CaBeO2 in #122, compare: mixture by RPBE against the same mixture => RPBE formation energy with respect to the mixture of competing phases 176 meV per atom